DFT results

Formula & System & Functional & Remark & Rh–H bond length [Å] & Length of the shortest rhodium–rhodium bond [Å] & d$_{max}$(Rh–Rh) [Å] & Bond length between surface Rh and adsorbate Si [Å] \\
\hline
bare Rh(111) & surface Rh atom (bonded to H and 9 Rh, and to Si of the adsorbate; 0.2 Å above the adsorbate-free surface's top heavy atom) beside reacted SiH(NMe2)3 (split into C6H18N3Si (on Rh) and H (on Rh)), coverage 1.01 per nm² & r2SCAN+rVV10 & other products may be lower & 1.77 & 2.69 & 2.80 & 2.30 \\